First-principles data

Calculations on the (211) facet of La₃Cu₃Sb₄ (space group I-43d) (another cut) with r²SCAN (remark: may be polar) yield a γ_surf of 1.08 J/m^2.